DFT results

Q: What does DFT (r2SCAN) give for Ti diffusion via vacancies in tantalum diboride (TaB2) (space group #191) (substitutional on the Ta site, paired with V_Ta)?
A: The q_Bader(Ti) at the transition state is 1.41 e, the transition-state titanium magnetic moment is 0.01 Bohr magnetons, the relaxation volume at the saddle point is 1.5 Å³, the shortest Ti-B interatomic distance at the saddle point is 2.33 Å and the shortest Ti-Ta interatomic distance at the saddle point is 2.65 Å.